Computed values

We ran r2SCAN on PtCuAu2 [P4mm] and found that its density of electronic states at εF is 0.34 per eV per atom.
When monoclinic Pd₆CuGa₅ [#10] is calculated with r2SCAN, the density of electronic states at εF is 0.35 per eV per atom.
We ran r2SCAN on tetragonal LaPd₈Pt₄ [#139] and found that its density of electronic states at εF is 1.04 per eV per atom.
We ran r2SCAN on tetragonal LaNi₂SbP [#129] and found that its density of electronic states at εF is 0.39 per eV per atom.
We ran r2SCAN on Sr3Cu3Zn [Cmcm] and found that its density of electronic states at εF is 0.43 per eV per atom.
When cubic Mg₄Rh₇Sb₆ [#229] is calculated with r2SCAN, the density of electronic states at εF is 0.26 per eV per atom.
When tetragonal Sr₂Pd₄P₃ [#119] is calculated with r2SCAN, the density of electronic states at εF is 0.35 per eV per atom.
When Ca2MgPtO6 [C2/m] is calculated with r2SCAN, the density of electronic states at εF is 0.33 per eV per atom.
We ran r2SCAN on TaCrB3 [Cmcm] and found that its density of electronic states at εF is 0.37 per eV per atom.
We ran r2SCAN on monoclinic MnZn₅ [#8] and found that its density of electronic states at εF is 0.36 per eV per atom.
When tetragonal CrNi₂Cu [#123] is calculated with r2SCAN, the density of electronic states at εF is 0.58 per eV per atom.
When hexagonal Ti₂InN [#194] is calculated with r2SCAN, the density of electronic states at εF is 0.56 per eV per atom.